First-principles data

With r2SCAN, we obtain for PtGaSi2 (space group C2/m) a magnetization M of 0.00 μ_B/atom.
Calculations on tetragonal CoSn$_2$Si$_2$ (space group P$\bar{4}$m2) with r2SCAN yield a theoretical E$_g$ of 0.00 eV.
Calculations on monoclinic La$_5$Ni$_2$As (space group C2/c) with r2SCAN yield a ρ of 6.62 g/cm3, an energy relative to competing phases of 42 meV per atom, an atomization energy per atom of 4.55 eV/atom and a DOS at E$_F$ of 0.88 per eV per atom.
With r2SCAN, we obtain for a hexagonal WOs$_3$(0001) slab (space group P6$_3$/mmc) a γ$_{surf}$ of 2.90 J/m².
With r2SCAN, we obtain for the (210) surface of Mo3Mn (space group P4/mmm) a vacuum work function of 4.04 eV.
With r2SCAN, we obtain for NiAs-type MgTe (space group P6$_3$/mmc) a ρ of 4.79 g/cm3, an energy relative to competing phases of 58 meV per atom and an atomization energy per atom of 2.99 eV/atom. In experiments on MgTe (phase not stated), the cohesive energy is 571 kJ/mol (heats of formation). In experiments on MgTe (wurtzite, P63mc), the density is 3.85 g/cm³.
With r2SCAN, we obtain for tetragonal TcFe$_2$B (space group I$\bar{4}$) a ΔE$_f$ of -0.13 eV/atom.
With r2SCAN, we obtain for cubic ScMgCrH$_6$ (space group F$\bar{4}$3m) a ΔE$_f$ of -0.32 eV/atom.
With r2SCAN, we obtain for tetragonal Zn$_3$MnVN$_4$ (space group P$\bar{4}$2$_1$m) a magnetization M of 0.00 μ_B/atom.
With r2SCAN, we obtain for an orthorhombic CsFeMoO$_5$(010) slab (space group Pna2$_1$) a γ$_{surf}$ of 0.37 J/m².
With r2SCAN, we obtain for tetragonal FeRh$_2$Al$_3$ (space group P4/mmm) a maximum local moment m$_{max}$ of 2.14 μ_B, a saturation magnetisation μ_0M_s of 0.00 T, an abs((N_↑ − N_↓)/(N_↑ + N_↓)) at E$_F$ of 0.00 % and an E(lowest non-FM order) − E(FM) of -19 meV per magnetic atom.
With r2SCAN, we obtain for LaMoN3 (space group Pna21) a ρ of 7.01 g/cm3, an energy relative to competing phases of 8 meV per atom and an atomization energy per atom of 5.88 eV/atom.
Calculations on MgC (space group P-3m1) with r2SCAN+rVV10 yield a volume of 15.5 Å3/atom.
Calculations on monoclinic FeO (space group P2) with r2SCAN+U yield a ΔE$_f$ of -1.42 eV/atom. Measurements on FeO (Fm-3m) find a formation enthalpy of -272 kJ/mol.
With r2SCAN, we obtain for SrMg3In (space group I4/mmm) a theoretical E$_g$ of 0.00 eV.
With r2SCAN, we obtain for cubic TlTcO$_3$ (space group Pm$\bar{3}$m) a ΔE$_f$ of -1.28 eV/atom.
Calculations on tetragonal K$_2$Cu$_4$Fe$_2$S$_5$ (space group I4/mmm) with PBEsol yield a ΔE$_f$ of -0.58 eV/atom.
Calculations on A-type Ce$_2$O$_3$ with a test of r2SCAN+U's magnetic order (no splitting calculated) (remark: not an altermagnet) yield an average altermagnetic splitting ⟨ΔE⟩ from HSE06 of 0.000 eV.
With r2SCAN, we obtain for orthorhombic Fe$_3$Co$_3$Rh$_2$ (space group Amm2) a theoretical E$_g$ of 0.00 eV.
With r2SCAN, we obtain for tetragonal CaC$_2$ (space group I4/mmm) a ΔE$_f$ of -0.14 eV/atom. Measurements on it find a formation enthalpy of -59.8 kJ/mol, or -0.207 eV/atom (C11, 298 K).
Calculations on rhombohedral TiMo$_4$Co$_3$ (space group R$\bar{3}$m) with r2SCAN yield a magnetization M of 0.79 μ_B/atom.
With r2SCAN, we obtain for cubic V$_4$MnCo$_3$ (space group Im$\bar{3}$m) an incompressibility of 212 GPa.
With r2SCAN+U, we obtain for Ti2Si2O7 (space group P-1) a G of 74 GPa and an E-modulus of 193 GPa.
Calculations on tetragonal Lu$_2$ZrO$_5$ (space group I$\bar{4}$m2) with r2SCAN yield a theoretical E$_g$ of 3.49 eV.